First-principles data

According to r2SCAN meta-GGA, Sc₃Al (#221) has a number of interstitial electrons per formula unit of 0.41.

According to r²SCAN+rVV10, Sr₅BiAs₂ (#140) has a number of interstitial electrons per formula unit of 0.37.

According to r2SCAN meta-GGA, HfZrPdAg (#99) has a number of interstitial electrons per formula unit of 0.12.

According to r2SCAN meta-GGA, Ba5Sr7 (Pmm2) has a number of interstitial electrons per formula unit of 0.62.